Computed values

[LDA (VWN)] InGaSeTe (P3m1), 2D sheet, 2-layer-thick film: calculated minimum direct band gap = 0.400 eV